gaseous Os(CO)3 by ωB97M-V//PBE0-D3(BJ) → ΔEST (ET − ES) 29.3 kJ/mol
gaseous NiH(OH)Cl2 by PBE0-D3(BJ)//ωB97X-D3(BJ) (remark: spin-contaminated; a species has a lower, rearranged form) → ΔEST (triplet minus singlet) -0.7 kJ/mol